Calculated properties

BiSbSe3S (space group Cm), temperature: 600, bands: hse06, carriers: electrons, doping: 19 / AMSET without the carriers' screening of phonons (r2SCAN's bands fitted to HSE06's, with spin-orbit coupling) / μ_e (AMSET, 600 K) 16 cm²/Vs / electron mobility μ_e at 600 K along the second-highest-mobility axis (AMSET) 12 cm²/Vs / relative contribution of polar optical phonons to electron scattering in the pure crystal at 600 K 93 % / Fröhlich scattering rate for electrons in the pristine material at 600 K 176.5 per ps / electron mobility at n = 10¹⁹ cm⁻³ and 600 K (AMSET) 15 cm²/Vs / electrical conductivity at an electron concentration of 10¹⁹ cm⁻³ and 600 K (AMSET) 24 S/cm
AlPS₄ (space group P-42c, no. 112) / r2SCAN+rVV10 / ΔH_f -0.69 eV atom⁻¹
MoO3 (space group Cc) / r2SCAN+U / D_calc 4.43 g/cc / decomposition energy (negative if stable) 14 meV per atom [expt.: MoO3 (orthorhombic, Pnma): density = 4.69 g/cm³]
CdSc₂O₄ (space group Fd-3m, no. 227) / DD-r2SCANH with spin-orbit coupling / difference between the lowest direct and fundamental band gaps (E_dir − E_g) in DD-r2SCANH 0.00 eV